Simulation summary

Compound	Space group	Case	Functional	Remark	Result	experimental value
NaInP2Se3S3	P1	on the lattice of NaAlP2Se3S3	HSE06+D3	without LO-TO splitting	highest zone-center phonon 589 cm-1	-
AlB2-type HfB2	P6/mmm	-	r2SCAN meta-GGA	doubtful: two programs disagree under PBEsol	resistivity from phonons at 300 K (along c) 5.697 μΩ cm	resistivity 10 μΩ cm
MgS2	Pnnm	-	DFT (PBEsol)	-	volume 19.1 Å³/atom	-
GeBi4Te7	P-3m1	+4.5% shear strain between [1-100] and [0001]	rVV10	without LO-TO splitting	highest zone-center phonon 140 cm-1	-
V2PdN	P6_3/mmc	on the lattice of Ti2PdN	vdW-DF-cx	-	density of states within about 0.2 eV of the Fermi level 0.720 states/eV per atom	-
stannite CCdTS	I-42m	at 3 GPa	HSE06 hybrid DFT	without LO-TO splitting	highest zone-center phonon 374 cm-1	-
TaMn4Ru	F-43m	-1% biaxial strain in the (111) plane	HSE06 hybrid DFT	-	volume 11.9 Å³/atom	-
In6Al2O	Fm-3m	on the lattice of Sc6Al2O	HSE03	-	computed band gap 0.00 eV	-
ordered Mg0.75Hg0.25O	P4/mmm	-	SevenNet-l3i5 (machine-learned potential)	-	formation energy -1.90 eV/atom	-
MgZn3TeS2Se	Amm2	-	r2SCAN meta-GGA	-	formation energy -0.92 eV/atom	-
MgTi2Sn	P4/mmm	-	DFT (PBEsol)	-	density of states within about 0.2 eV of the Fermi level 1.011 states/eV per atom; mean Fermi velocity 3.061 10⁵ m/s; shear modulus (Hill average) 58.44 GPa; Young's modulus (Hill average) 146.2 GPa; elastic constant C11 143.7 GPa; elastic constant C12 74.27 GPa	-
post-perovskite calcium tin oxide	-	-	HSE06 hybrid DFT	-	computed smallest direct gap 4.271 eV	-